Calculated properties

As measured, FeGe2 (I4/mcm) has an ordered moment of 1 μB (for Fe, 4.2 K, approximate). Within DFT-PBEsol, FeGe2 in #140 is found to have a N(E) within ~0.4 eV of E_F of 0.562 states/eV per atom, a degree of spin polarisation around E_F of -31.57 % and a largest single-site spin moment (m_max) of 1.162 Bohr magnetons.
Within DFT (LDA), Mg4La5Al in #123 is found to have a N(E) within ~0.4 eV of E_F of 1.017 states/eV per atom.
SrSc2In3 in P4/mmm was studied in OFR2, where its N(E) within ~0.4 eV of E_F equals 0.706 states/eV per atom.
Within AM05, Pd at the Cu position in orthorhombic SrCuO2 (1 in 8) is found to have a N(E) within ~0.4 eV of E_F of 0.198 states/eV per atom.
Al at the Zn position in Mg3Y3AgCuZn in #143 (1 in 6) was studied in BEEF-vdW, where its N(E) within ~0.4 eV of E_F equals 0.847 states/eV per atom.
Within DFT (r2SCAN), a neutral Ru-on-Al antisite defect (next to 6 Al, 2 Cu and 6 Ru) in NbRu4CuAl4 in #38 (40-atom cell) is found to have a N(E) within ~0.4 eV of E_F of 0.350 states/eV per atom.
Within HSE12s+SOC, In at the Al position (next to 12 Al) in AuAl7 in #225 (1 in 56) (remark: doubtful) is found to have a N(E) within ~0.4 eV of E_F of 0.318 states/eV per atom.
Ta7Mo in #65 was studied in rev-vdW-DF2, where its N(E) within ~0.4 eV of E_F equals 1.193 states/eV per atom.
A neutral C interstitial in Sr2MgIr4Ge3 in P-4m2 (30-atom cell) was studied in DFT (LDA), where its N(E) within ~0.4 eV of E_F equals 0.393 states/eV per atom.
Within DFT (r2SCAN), Co substituting for Ni (site 1 of 4) in Mn2Fe5Ni7 in P4/mmm (7.14% Co) (remark: doubtful: it relaxed to a cell whose proportions differ from the given one's by over 8%) is found to have a N(E) within ~0.4 eV of E_F of 0.664 states/eV per atom, a degree of spin polarisation around E_F of -57.64 %, a net spin magnetic moment per cell of 55.65 Bohr magnetons and a largest single-site spin moment (m_max) of 3.693 Bohr magnetons.
Within DFT (r2SCAN), Cr substituting for Au in Au3Cu in Pm-3m (4.17% Cr) is found to have a N(E) within ~0.4 eV of E_F of 0.286 states/eV per atom, a degree of spin polarisation around E_F of -0.65 %, a net spin magnetic moment per cell of 4.097 Bohr magnetons and a largest single-site spin moment (m_max) of 3.820 Bohr magnetons.
The neutral B vacancy in V5GaB2 in #140 (32-atom cell) was studied in DFT (r2SCAN), where its N(E) within ~0.4 eV of E_F equals 0.668 states/eV per atom.
As at the Bi position in AuInBi in #12 (1 in 8) was studied in DFT (r2SCAN), where its N(E) within ~0.4 eV of E_F equals 0.357 states/eV per atom.
Within AM05, a neutral B interstitial in MgGa12 in Im-3 (52-atom cell) is found to have a N(E) within ~0.4 eV of E_F of 0.389 states/eV per atom.
P at the Se position (site 2 of 6) in HfPt3Se6Te2 in #156 (1 in 18) was studied in HSE06+D3(BJ), where its N(E) within ~0.4 eV of E_F equals 0.189 states/eV per atom.
The neutral Np vacancy in NpCuPO in #129 (32-atom cell) was studied in DFT (LDA), where its N(E) within ~0.4 eV of E_F equals 1.118 states/eV per atom, its degree of spin polarisation around E_F equals 84.64 %, its net spin magnetic moment per cell equals 18.07 Bohr magnetons and its largest single-site spin moment (m_max) equals 2.336 Bohr magnetons.
Within rVV10, a neutral W interstitial in TaW3S7Se in Cm (24-atom cell) (remark: doubtful: the average over energy may be far from the value at the Fermi level itself, and can even change the other way) is found to have a N(E) within ~0.4 eV of E_F of 0.242 states/eV per atom.
Within DFT (r2SCAN), a neutral W vacancy in WMoRh2Co4 in Amm2 (32-atom cell) is found to have a N(E) within ~0.4 eV of E_F of 0.808 states/eV per atom, a degree of spin polarisation around E_F of -27.27 %, a net spin magnetic moment per cell of 18.2 Bohr magnetons and a largest single-site spin moment (m_max) of 1.646 Bohr magnetons.
A neutral Ar interstitial in Sr2Ag3GaAl4 in P-4m2 (30-atom cell) was studied in DFT (r2SCAN), where its N(E) within ~0.4 eV of E_F equals 0.387 states/eV per atom.
Within r²SCAN+rVV10, Co substituting for Ni in Sc3PdNi2 in P4/mmm (1 in 8) is found to have a N(E) within ~0.4 eV of E_F of 0.640 states/eV per atom.
A neutral Fe-on-Ni antisite in FePtNi2 in I4/mmm (32-atom cell) was studied in DFT (r2SCAN), where its N(E) within ~0.4 eV of E_F equals 0.702 states/eV per atom, its degree of spin polarisation around E_F equals -62.83 %, its net spin magnetic moment per cell equals 42.18 Bohr magnetons and its largest single-site spin moment (m_max) equals 3.265 Bohr magnetons.
The neutral Ca vacancy in CaMg2Pt in #62 (32-atom cell) was studied in DFT (r2SCAN), where its N(E) within ~0.4 eV of E_F equals 0.461 states/eV per atom.
Within vdW-DF3-opt1, the neutral Y vacancy in YFeSi in #129 (24-atom cell) is found to have a N(E) within ~0.4 eV of E_F of 0.912 states/eV per atom.
Within SG4, Au at the Pd position in V7Pd in #139 (1 in 4) is found to have a N(E) within ~0.4 eV of E_F of 1.075 states/eV per atom.
The neutral Ir vacancy in FeIr4Al3 in #123 (32-atom cell) was studied in DFT-PBEsol, where its N(E) within ~0.4 eV of E_F equals 0.508 states/eV per atom, its degree of spin polarisation around E_F equals -45.89 %, its net spin magnetic moment per cell equals 16.11 Bohr magnetons and its largest single-site spin moment (m_max) equals 3.155 Bohr magnetons.
Within hybrid DFT (HSE06), SrPd2Ga in R-3m is found to have a N(E) within ~0.4 eV of E_F of 0.341 states/eV per atom.
Within DFT-PBEsol, Ca2Cu3AlSn4 in P-4m2 is found to have a N(E) within ~0.4 eV of E_F of 0.271 states/eV per atom.
In at the Mg position in MgZnGaAl2 in #107 (1 in 5) was studied in hybrid DFT (HSE06), where its N(E) within ~0.4 eV of E_F equals 0.193 states/eV per atom.
Pb at the Mg position in BaMgCu2 in #166 (1 in 8) was studied in hybrid DFT (HSE06), where its N(E) within ~0.4 eV of E_F equals 0.457 states/eV per atom.
Within optB86b-vdW, CoNiCu2 in #156 is found to have a N(E) within ~0.4 eV of E_F of 0.767 states/eV per atom, a degree of spin polarisation around E_F of -34.12 % and a largest single-site spin moment (m_max) of 1.618 Bohr magnetons.
Within hybrid DFT (HSE06), Zr at the Al position in theta-Al2Cu in #140 (25% Zr) is found to have a N(E) within ~0.4 eV of E_F of 0.367 states/eV per atom.
Within DFT-PBEsol, Si at the Al position in Ag2AlTeSe4 in #1 (1 in 4) is found to have a N(E) within ~0.4 eV of E_F of 0.348 states/eV per atom.